PBEsol gives the 2H-SiC (112̄0) surface (space group #186) (H-terminated 7.7 Å slab) an ionization potential of 5.15 eV.
HSE06 predicts that I replacing S (IS) in a sheet of hafnium sulfide (HfS₂) (1 out of 24) (remark: doubtful) has an ionization potential of 4.92 eV.
r²SCAN gives the (010) surface of TiGeO4 (space group Cmmm) (6.5 Å film) an ionization potential of 8.22 eV.
PBE0@PBE predicts that a (010) slab of barium gallium arsenide (BaGa₂As₂) (space group #14) (film 15.2 angstroms in thickness) has an ionization potential of 4.76 eV.
PBE gives a (112̄0) slab of lithium tantalum niobium oxide (Li₂TaNbO₆) (space group #148) (film 5.2 angstroms in thickness) (remark: doubtful: the cells may differ in a second way, such as a distortion that only some of them made, so their differences needn't come from the stated change) an ionization potential of 6.64 eV.
r2SCAN+rVV10 gives a freestanding sheet of SnGeSe₄ (space group #10) (2L) an ionization potential of 6.07 eV.
HSE06 predicts that the tetragonal InAgSe₂ (110) surface (film 10.9 angstroms in thickness) has an ionization potential of 6.25 eV.
PBEsol predicts that the monoclinic HfO₂ (010) surface (space group #14) (film 10.3 angstroms in thickness) has an ionization potential of 3.52 eV.
HSE06 gives the (11-20) surface of CuPt-ordered InGaAs2 (space group R3m) (4.2 Å film) an ionization potential of 5.57 eV.
rSCAN gives a (112̄0) thin film of ZnSiCS (≈8-Å-thick layer with the outermost S substituted by Te, indices in the ordered crystal's lattice basis) an ionization potential of 4.70 eV.
HSE06@PBE gives a (010) slab of indium aluminum arsenide (InAl₃As₄) (space group #8) (film 10.2 angstroms in thickness) an ionization potential of 5.66 eV.
HSE06 gives a neutral Hf-on-Zr antisite in a sheet of HfZrS4 (36-atom cell) an ionization potential of 6.99 eV.